Simulation summary

When a neutral vacant lithium site (Va(Li)) in monoclinic Co2LiO4 (space group P2/m, no. 10) (28-atom simulation cell) is calculated with PBE, the net spin moment of the cell is 4.994 μB and the largest spin moment on one atom is 0.519 μB.
We ran PBE on substitutional niobium on the tungsten site (Nb(W)) in tetragonal WCaO4 (sublattice concentration 1/4) and found that its net spin moment of the cell is 1 μB and its largest spin moment on one atom is 0.142 μB.
When Cl substituting for S (site 2 of 2) in α-NaS (space group P-62m) (16.7% Cl) is calculated with PBE (remark: doubtful), the net spin moment of the cell is 0.200 μB and the largest spin moment on one atom is 0.081 μB.
When Sb substituting for S in In3GaSe3S (space group P3m1) (under -3% of biaxial strain in the (0001) plane (on the ordered crystal's own axes), 1 in 4) is calculated with r2SCANh (remark: doubtful), the net spin moment of the cell is 0.500 μB and the largest spin moment on one atom is 0.090 μB.
When Sb substituting for S in 2H-WS2 (space group P63/mmc) (under +2.4% of biaxial strain in the (0001) plane, 1 in 16) is calculated with r2SCAN+rVV10 (remark: doubtful: the moment doesn't fit the electron count, so bands are partly filled on this k-mesh), the net spin moment of the cell is 0.688 μB and the largest spin moment on one atom is 0.105 μB.
We ran PBEsol on neutral niobium on the cobalt site (Nb(Co)) in C15 Co2Nb (space group Fd-3m, no. 227) (24-atom simulation cell) (remark: doubtful) and found that its net spin moment of the cell is 0.031 μB.
We ran HSE06+D3(BJ) on a neutral Na vacancy (11-fold site) in hexagonal Na3Sb (space group P63/mmc) (24-atom cell) (remark: doubtful) and found that its net spin moment of the cell is 0.484 μB and its largest spin moment on one atom is 0.040 μB.
We ran PBEsol on substitutional lead on the indium site (Pb(In)) (site 1 of 2) in orthorhombic In2Sc3Y2N7 (space group Imm2, no. 44) (sublattice concentration 1/4) (remark: doubtful) and found that its net spin moment of the cell is 0.180 μB and its largest spin moment on one atom is 0.032 μB.
We ran PBEsol on a neutral vacant fluorine site (Va(F)) (7-fold site) in rhombohedral HfCaO2F2 (space group R3m, no. 160) (24-atom simulation cell) (remark: doubtful) and found that its net spin moment of the cell is 0.123 μB and its largest spin moment on one atom is 0.019 μB.
We ran r2SCAN+rVV10 on a neutral vacant gallium site (Va(Ga)) (site 3 of 3) in monoclinic Al2Ga3ScN6 (space group Cm, no. 8) (36-atom simulation cell) and found that its net spin moment of the cell is 3 μB and its largest spin moment on one atom is 0.521 μB.
When a neutral N interstitial in InAl4N5 (space group R-3m) (40-atom cell) is calculated with mBJ, the net spin moment of the cell is 1 μB and the largest spin moment on one atom is 0.267 μB.
When substitutional platinum on the cobalt site (Pt(Co)) in rhombohedral Co3RuSi4 (space group R3, no. 146) (sublattice concentration 1/12) is calculated with PBE, the net spin moment of the cell is 2.613 μB and the largest spin moment on one atom is 0.299 μB.
When O substituting for N (site 1 of 4) in Ge3Si3N8 (space group C2) (12.5% O) is calculated with PBE (remark: doubtful), the net spin moment of the cell is 0.396 μB and the largest spin moment on one atom is 0.091 μB.
When a neutral vacant yttrium site (Va(Y)) in tetragonal Al2YInN4 (space group P-42m, no. 111) (32-atom simulation cell) is calculated with r2SCAN+rVV10, the net spin moment of the cell is 3 μB and the largest spin moment on one atom is 0.483 μB.
When substitutional zirconium on the niobium site (Zr(Nb)) in rhombohedral NbBiLi2O6 (space group R-3, no. 148) (sublattice concentration 1/4) is calculated with WC (remark: doubtful: the moment doesn't fit the electron count, so bands are partly filled on this k-mesh), the net spin moment of the cell is 0.851 μB and the largest spin moment on one atom is 0.057 μB.
When a neutral vacant indium site (Va(In)) in wurtzite InN (36-atom simulation cell) is calculated with r2SCAN, the net spin moment of the cell is 3.075 μB and the largest spin moment on one atom is 0.539 μB.
When substitutional chlorine on the sulfur site (Cl(S)) in sulvanite-type TaCu3S4 (sublattice concentration 1/16) is calculated with PBE, the net spin moment of the cell is 0.982 μB and the largest spin moment on one atom is 0.383 μB.
We ran PBE+D3 on substitutional arsenic on the selenium site (As(Se)) (site 3 of 3) in trigonal Ga2In2SSe3 (space group P3m1, no. 156) (8.33% As doping) (remark: doubtful) and found that its net spin moment of the cell is 0.218 μB and its largest spin moment on one atom is 0.088 μB.
When substitutional germanium on the gallium site (Ge(Ga)) in hexagonal ordered In0.5Ga0.5Se (space group P63mc, no. 186) (-1.5% biaxial strain in the (0001) plane, 1/8 doping) is calculated with LDA (remark: doubtful: the moment doesn't fit the electron count, so bands are partly filled on this k-mesh), the net spin moment of the cell is 0.709 μB and the largest spin moment on one atom is 0.123 μB.
We ran r2SCAN on In substituting for Si in ZrSiC2 (space group R3m) (1 in 7) (remark: doubtful) and found that its net spin moment of the cell is 0.330 μB and its largest spin moment on one atom is 0.016 μB.
We ran WC on substitutional gold on the cadmium site (Au(Cd)) in CsNiCl3-type CdCsBr3 (sublattice concentration 1/6) and found that its net spin moment of the cell is 1 μB and its largest spin moment on one atom is 0.324 μB.
We ran PBE+D3 on a neutral vacant aluminum site (Va(Al)) (6-fold site) in Al5CuS8 thiospinel (28-atom simulation cell) (remark: doubtful) and found that its net spin moment of the cell is 0.012 μB and its largest spin moment on one atom is 0.003 μB.
We ran PBEsol on substitutional nitrogen on the oxygen site (N(O)) (site 2 of 3) in thortveitite-type In2Si2O7 (7.14% N doping) and found that its net spin moment of the cell is 1 μB and its largest spin moment on one atom is 0.493 μB.
When substitutional niobium on the hafnium site (Nb(Hf)) in rhombohedral WHfLi2O6 (space group R3, no. 146) (sublattice concentration 1/4) is calculated with PBE (remark: doubtful), the net spin moment of the cell is 0.331 μB and the largest spin moment on one atom is 0.072 μB.